First-principles data

## 4H-SiC (space group P63mc), interstitial Ar, in the lowest form on its migration path
DD-r²SCAN results
remark: not checked against measurements
relaxation volume (charge 0): 19.8 Å³